We ran CCSD(T)-corrected RPA+rSE//r2SCAN+rVV10 on adsorbed AlCl3 on alpha-cristobalite SiO2(101), 4.9 single SiOH/nm² (undissociated, 0.61 molecules/nm²) (remark: not checked against measurements; counts from the monomer, though the vapour can be largely dimers) and found that its adsorption energy, negative when adsorption is favourable is -1.66 eV.
We ran r2SCAN+rVV10 on Pca2₁ Hf0.5Zr0.5O2 with 3.12% Ca on cation sites, compensated by vacancies on 1.56% of O sites ((001)-oriented film at +3% epitaxial strain, biaxial, one Zr16Hf15CaO63 special quasirandom structure, uniform switching through the Pbcm phase, oxygen ions passing through the cation planes) and found that its volume per cation at the transition state is 33.85 Å^3 and its theoretical E_gap (at the transition state) is 3.30 eV.
We ran scalar-relativistic r2SCAN on an isolated pair of neutral Cd and Xe atoms (lowest electronic state found, positive if the Xe end is positive) and found that its permanent dipole moment (PDM) at R = 0.35 Å is 0.14 D, its permanent dipole moment (PDM) at R = 0.4 Å is 0.52 D, its permanent dipole moment (PDM) at R = 0.45 Å is 2.03 D, its permanent dipole moment (PDM) at R = 0.5 Å is 3.10 D, its permanent dipole moment (PDM) at R = 0.6 Å is -1.74 D and its permanent dipole moment (PDM) at R = 0.7 Å is 1.31 D.
We ran ωB97M-V//ωB97X-D3(BJ) on the gas-phase dissociative electron attachment e⁻ + Zr(iPr)Cl3 → ZrCl3 + iPr⁻ (remark: not checked against measurements) and found that its thermochemical threshold at 0 K is 2.94 eV.
We ran r2SCAN on HSE06 geometries on a substitutional carbon impurity at the oxygen site in alpha-Al2O3 (charge 0, spin 1, about C2 symmetry, nucleus: O with 4 Al at 1.85 to 2.06 Å, 2.6 Å from the atom with the most spin, mean of 2 alike) and found that its ¹⁷O quadrupole coupling constant is 2.29 MHz and its net unpaired spin inside the atomic Voronoi polyhedron is 0.058 electrons.
We ran r2SCAN+rVV10 on a cluster of 4 copper atoms on the (100) face of silicon (2×1 reconstruction), with one NH2 and one H coadsorbed on every dimer and all NH2 lined up on one side of the row (best structure from the search, no reaction with the substrate) (remark: this method missed its lab check; an atom lies within the surface; rests on an intact structure that is metastable against reacting with the surface) and found that its excess energy per atom relative to the bulk metal is 1.23 eV, its average binding energy per atom of the supported cluster, free-atom reference (positive = bound) is 2.91 eV and its ΔE of fission into supported clusters of size 2 and 2 is 0.88 eV.
We ran HSE06 on an extra F atom at the dangling bond of a C atom bound to three Si atoms near the interface in model 3 of SiO2 on the (0001) and (000-1) faces of 4H-SiC (4H-SiC(000-1) C-face/SiO2, interface no. 2, 0.9 Å on the semiconductor side) (remark: one site in one model) and found that its total spin magnetization in charge state 0 is 0.00 Bohr magnetons, its d_min of the F atom (bond to C, q = 0) is 1.427 angstrom and its IAO charge of the F atom, charge state 0 is -0.32 e.
When the reaction Zr(CH3)3* + F* + Al(CH3)3(g) → Zr(CH3)4* + AlF(CH3)2(g) at a top Zr atom (originally bonded to 6 F) on (-111)-oriented β-ZrF4 surface (1.80 nm² slab cell) is calculated with rev-vdW-DF2//r2SCAN+rVV10 (remark: not checked against measurements), the energy of reaction for ligand uptake is 1.29 eV.
We ran ωB97M-V/SMD//B3LYP-D4 on hydrolysis of the Si–O bond in the SiO2 cluster model SiF3-OSi(OH)2F by H2O in aqueous solution (associative pathway in pure water, 3 extra explicit H2O) (remark: this method missed its lab check; the change with temperature is unreliable) and found that its free energy of activation ΔG_act (80 °C, max. rise from reactants or any prior minimum) is 30.7 kJ/mol, its log10 of the per-bond transition state theory rate in s⁻¹ at 80 °C in pure H2O is 8.3, its free energy of activation ΔG_act (160 °C, max. rise from reactants or any prior minimum) is 45.6 kJ/mol and its log10 of the per-bond transition state theory rate in s⁻¹ at 160 °C in pure H2O is 7.5.
When the reaction N-H* + SiH(NMe2)3 → N-SiH(NMe2)2* + HNMe2 (first ligand exchange) on AlN(10-10), with one NH2 on each top Al and one H on each top N (0.93 nm² cell) is calculated with HSE06-D3(BJ)//r2SCAN+rVV10 (remark: r2SCAN+rVV10 missed its lab check on barriers; other bonds change too), the E_a (relative to the adsorbed state) is 1.29 eV, the saddle-point energy relative to the separated reactants is 0.55 eV, the E_b,rev referenced to the adsorbed products is 1.44 eV and the E_a,overall incl. desorption (largest energy increase from any state to a later one) is 1.29 eV.
We ran optB88-vdW//r2SCAN+rVV10 on the reaction Hf(NMe2)4 → Hf(NMe2)3* + NMe2* (Hf(NMe2)4 = tetrakis(dimethylamido)hafnium) on amorphous TiO2 surface with an OH density of 4.1 nm⁻² (in-plane cell area 1.46 nm²) (remark: not checked against measurements; one patch of a glass that a learned potential made) and found that its energy of the adsorbed products relative to the separated reactants is -1.71 eV.
When Ga–O bond cleavage in Ga(OH)F(H2O)-OGa(OH)2(H2O) (a cluster model of Ga2O3) by H3PO4 in aqueous solution (3 additional explicit H₂O, etchant at 1 mol L⁻¹, path starting with binding of the new group at the metal center) is calculated with LC-ωPBE-D3(BJ)/SMD//B3LYP-D4 (remark: this method missed its lab check; the change with temperature is unreliable; the metal has fewer neighbors than in many solids, so may react far more easily than its film; the metal may hold too few waters; ωB97M-V's barriers on metals are below measured ones; forms with a further bridge, which can be much lower, were left out), the lg(k/s⁻¹) per bond from Eyring theory at 80 °C and c(etchant) = 1 mol/L is 5.9 and the lg(k/s⁻¹) per bond from Eyring theory at 160 °C and c(etchant) = 1 mol/L is 7.2.
We ran DD-r2SCAN on a substitutional calcium impurity at the silicon site in 4H-SiC (P6_3mc) (lowest-energy structure taken separately for each charge) (remark: not checked against measurements) and found that its charge-state -1 relaxation volume, Fermi level pinned to the valence band edge is 14.1 Å^3, its relaxation volume in charge state -1 with the Fermi level at the conduction band minimum is 13.6 Å^3, its slope of defect formation energy vs. (001) biaxial tensile strain, charge state -1, Fermi level at VBM is -387 meV/%, its strain derivative of the defect formation energy for uniaxial stress along [100] (tensile strain positive), charge state -1, E_F at the VBM, minimum over defect orientations is -157 meV/% and its upper limit over orientations of the formation energy vs. tensile strain slope, uniaxial stress along [100], charge -1, Fermi energy at the valence band edge is -153 meV/%.
We ran r2SCAN+rVV10 on a polar o-phase (Pca21) Hf0.5Zr0.5O2 (100) film with 6 layers of metal ions and vacuum on both sides (clean slab, biaxial strain of +1.5%, polar axis along c, alternating Hf/Zr layers) (remark: not checked against measurements; it may have no barrier to the lower form; only metastable) and found that its ⟨d_M–O⟩ for μ_2-O at the negative polar surface is 2.03 angstrom, its mean QTAIM charge of O coordinated by 2 cations at the negative-polarization surface is -1.27 e, its ⟨d_M–O⟩ for μ_3-O at the negative polar surface is 2.10 angstrom, its mean QTAIM charge of O coordinated by 3 cations at the negative-polarization surface is -1.31 e, its ⟨d_M–O⟩ for μ_4-O at the negative polar surface is 2.25 angstrom and its mean QTAIM charge of O coordinated by 4 cations at the negative-polarization surface is -1.35 e.
We ran PBEsol on Ni5Ga3 (Cmmm) (at the r2SCAN equilibrium geometry, lattice constants ordered c < a < b) and found that its specific Sharvin conductance, (001) plane is 0.592 ×10¹⁵ S/m², its specific Sharvin conductance, (100) plane is 0.642 ×10¹⁵ S/m², its specific Sharvin conductance, (010) plane is 0.498 ×10¹⁵ S/m², its specific Sharvin conductance, (110) plane is 0.574 ×10¹⁵ S/m², its specific Sharvin conductance, (101) plane is 0.597 ×10¹⁵ S/m² and its specific Sharvin conductance, (011) plane is 0.585 ×10¹⁵ S/m².
We ran r²SCAN on an O atom (bonded to 3 Ga; 3.44 Å from the defect) at interstitial H (charge -1; as a hydroxyl; nearest metals Ga at 2.6 Å, Ga at 2.6 Å, Ga at 2.7 Å, Ga at 2.8 Å and Ga at 2.8 Å) in amorphous oxide of In and Ga in the atomic ratio 1:5 (remark: such values missed their lab check; a learned potential made the glass; metals trap two of the electrons, and in HSE06 such forms are almost never as stable as charge +1; includes a lasting rearrangement of the glass) and found that its ¹⁷O QCC (C_Q) is 6.79 MHz and its asymmetry η_Q of the quadrupole coupling tensor is 0.37.
We ran HSE06 on O at an interstitial site in low-density amorphous InGaZnO4, ρ = 5.53 g cm⁻³ (at a site where it rests at charge 0 as a peroxide ion, with O bonded to Zn at 1.89 Å, In at 2.10 Å, and O bonded to Ga at 1.88 Å, Zn at 2.13 Å, Fermi level at the conduction band minimum, against ½O2) (remark: a learned potential made the glass; not checked against measurements, and a related check on crystals missed; one site in one model; includes a lasting rearrangement of the glass) and found that its formation energy at charge -2 is -0.62 eV.
We ran a collision-limit estimate on ωB97M(2)//PBE0-D3(BJ) on the gas-phase reaction Ru(CO)4(NMe3) → Ru(CO)4 + NMe3 (remark: not checked against measurements) and found that its upper limit of log10 k∞ (k∞ in s⁻¹) at 200 °C is 6.9, its upper limit of log10 k∞ (k∞ in s⁻¹) at 300 °C is 9.1 and its upper limit of log10 k∞ (k∞ in s⁻¹) at 400 °C is 10.7.
We ran optB88-vdW//rev-vdW-DF2 on the reaction SiH2Br* → SiH2* + Br* on Si-terminated C49-TiSi2(021) (axes a < c < b) (remark: the same calculation in rev-vdW-DF2 missed its lab check) and found that its transition-state energy relative to the adsorbed reactant is 0.68 eV.
When a neutral In atom on Ga's site in clean GaAs (111)B substrate with the (2×2) surface structure (in-plane supercell area 1.66 nm²) is calculated with ωB97M-V//r2SCAN+rVV10 (remark: r2SCAN+rVV10 missed its lab check), the total-energy difference E_2nd layer − E_6th layer is -0.19 eV and the E_seg(6→4), negative = favourable is -0.08 eV.
When substitutional Mo at the Co site 0.9 Å below the Co/Si-terminated CoSi(100) surface is calculated with RPBE on rescaled rev-vdW-DF2 geometries (remark: the same calculation in rev-vdW-DF2 missed its lab check on pure metals), the E_seg (vs. equivalent site 4.3 Å deep, negative when this site is preferred) is -0.78 eV.
When AlB2 (P6/mmm) (geometry optimized at the r²SCAN level) is calculated with LAK + Boltzmann transport with a constant mean free path (remark: the same calculation in r2SCAN missed its lab check), the 1/(e·abs(mean R_H)) at 295 K is 4.92 ×10²² cm⁻³ and the ratio of Hall mobility to mean free path (in nm) at 295 K is 1.39 cm²/Vs.
We ran optB88-vdW//rev-vdW-DF2 on Rh(C2H4)2(acac) adsorbed on Rh(111) precovered with 23.5 B per nm² (1.57 nm² cell, acac: acetylacetonate) (remark: the same calculation in rev-vdW-DF2 missed its lab check on clean surfaces; an adsorbed state may be short-lived; it may split as it lands; the layer has a lower arrangement that the search missed; the search may have missed a lower arrangement of the layer; it binds differently on the clean surface) and found that its adsorption energy relative to that on the clean surface (positive = destabilized) is 0.38 eV.
We ran PBE0-D3(BJ)//ωB97X-D3(BJ) on the gas-phase dissociative electron attachment e⁻ + ZnH(NMe2) → ZnH + NMe2⁻ (remark: not checked against measurements) and found that its thermochemical threshold at 0 K is 2.40 eV.
We ran LDA on a (101) superlattice of rutile TiO2 and ZrO2 (2 and 1 cation planes in turn, stress-free, space group P21/c, the ideal rutile cell's axes, single domain at 0 K and fixed strain) (remark: the same calculation in r2SCAN+rVV10 missed its lab check; the rutile cell can't hold a distortion that may lower it; undoped rutile TiO2 comes out much too soft) and found that its average static dielectric constant is 114, its out-of-plane static relative permittivity is 98.0, its ε_s along a is 83.8, its zero-frequency dielectric constant for E ∥ b is 135 and its c-axis static κ is 124.
We ran r²SCAN on ruthenium diffusing by the vacancy mechanism in TiN (Fm-3m) (occupying the N lattice site, associated with a missing N atom) (remark: not checked against measurements; activation energies built on it missed their lab check) and found that its barrier to long-range 3D migration is 2.84 eV and its peak energy of the highest impurity–vacancy exchange step, measured from the most strongly bound impurity–vacancy pair is 0.51 eV.
We ran PBE0-D3(BJ) on the gas-phase reaction SiH3(NEt2) + NH3 → SiH3(NH2) + HNEt2 (remark: not checked against measurements) and found that its enthalpy of reaction at 298 K is -2.5 kJ/mol and its molar reaction entropy Δ_rS_m at 298 K and 1 bar is 16 J/(mol K).
We ran r²SCAN on RuAl (CsCl prototype), Σ5 (310)[001] symmetric tilt GB, S on Al site (X_Al substitutional at the GB, distance to GB plane 2.0 Å, one X atom per 0.84 nm²) (remark: not checked against measurements) and found that its segregation energy relative to a substitutional site in bulk RuAl (negative = favorable segregation) is -0.50 eV.
When gaseous TaCl4(acac)⁺ (doublet, cation of: (acetylacetonato)tetrachlorotantalum) is calculated with ωB97X-D3(BJ), the θ_max(Cl–Ta–O) is 168 ° and the θ_O-Ta-O is 77 °.
When the gas-phase reaction GaEtCl2 → GaEtCl + Cl is calculated with ωB97M(2)//PBE0-D3(BJ) (remark: not checked against measurements), the bond dissociation enthalpy, ΔH_298 is 427.0 kJ/mol.
When substitutional P on the Ge site at the 90° Shockley partial dislocation in Ge (Fd-3m) (Burgers vector 1/6⟨112⟩, line along ⟨110⟩, glide plane (111), core structure: glide set, with the double-period reconstruction, one defect per 16.1 Å of line) is calculated with HSE06 on r2SCAN geometries (remark: the same calculation in r2SCAN missed its lab check in Si; an electronic state is unsure), the binding energy to the dislocation in charge state +1 (positive = attractive) is 0.39 eV.
When wurtzite AlN with Lu on 33.3% of the cation sites ((0001) film at -1% biaxial strain, one quasi-random Al32Lu16N48 cell, uniform polarization reversal through the layered hexagonal structure) is calculated with r²SCAN (remark: the same calculation in r2SCAN+rVV10 missed its lab check; real films switch at far lower fields), the theoretical intrinsic coercivity from the steepest slope of the polarization-reversal path, forward is 32.6 MV/cm and the backward-switching intrinsic E_c, from the steepest gradient of the energy–polarization path is 32.6 MV/cm.